Calculations on Ac3AgHg2 (Cmmm) with r2SCAN meta-GGA yield a Hg-site V_zz of 1.06 ×10²¹ V/m², a η of the EFG at Hg of 0.38, a magnitude of the Hg quadrupole coupling constant of 9.88 MHz and a frequency of the uppermost Hg NQR line of 5.06 MHz.